First-principles data

Task: estimate the r2SCAN meta-GGA result for sodium calcium antimonide (NaCaSb) in Pnma, orthorhombic.
Answer: formation enthalpy -0.93 eV atom⁻¹

Task: estimate the Boltzmann equation in r2SCAN+D4 result for bismuth gallium telluride (Bi2Ga2Te5) in P-3m1, trigonal (temperature: 300).
Answer: mean κ_lat at T = 300 K obtained by solving the phonon Boltzmann equation with r2SCAN force constants 2.93 W m⁻¹ K⁻¹

Task: estimate the r2SCAN meta-GGA result for cesium calcium zinc fluoride (Cs2CaZnF6) in Fm-3m, cubic.
Answer: volume per atom 16.6 Å3/atom

Task: estimate the r2SCAN meta-GGA result for zirconium ruthenium antimonide (Zr6RuSb2) in I4/mmm, tetragonal.
Answer: formation enthalpy -0.47 eV atom⁻¹

Task: estimate the G0W0 from r2SCAN (with r2SCAN's spin-orbit coupling added) result for Pb2Sb2O7 in Ima2.
Answer: calculated min. direct gap (G0W0, incl. SOC) 3.78 eV and calculated G₀W₀+SOC gap difference Eg(direct) − Eg(fundamental) 0.16 eV

Q: What does HSE06 hybrid DFT give for yttrium bismuth tantalum oxide (YBiTa2O8) in P2, monoclinic?
A: The calculated VBM–CBM gap is 4.40 eV.

Q: What does r2SCAN meta-GGA give for sodium protactinium oxide (NaPa3O8) in Cmmm, orthorhombic?
A: The optical permittivity ε_opt is 5.17.

Q: What does r2SCAN+rVV10 give for thallium yttrium telluride (TlYTe2) in R-3m, rhombohedral (gap: own, wavelength: 2000, thickness: 500)?
A: The calculated optical absorption edge minus bandgap is 1.40 eV, the calculated EP at the smallest direct gap is 0.01 eV, the spread in the absorption edge across light polarizations is 0.04 eV, the absorption coefficient at 2000 nm is 0.00 per μm and the theoretical maximum solar cell efficiency for a film 500 nm thick is 5.2 %.